Computed values

With r2SCAN+rVV10, we obtain for the reaction O-WCl4* + ZnEt2 → O-WEtCl3* + ZnEtCl (ligand swap with a co-reactant; following O-H* + WCl5 → O-WCl4* + HCl; the grafted W is bonded to one O and one OH of the surface) on hydroxylated α-cristobalite SiO₂(101) with 4.9 single silanols per nm² (surface supercell of 1.63 nm²) a ZPE(TS) − ZPE(adsorbed state) of -0.04 eV, a ZPE correction to the transition state energy, referenced to the separated reactants of -0.03 eV, a ZPE contribution to the adsorption energy of the precursor state before reaction of 0.01 eV and a zero-point vibrational contribution to the energy of reaction, from isolated reactants to isolated products of -0.01 eV.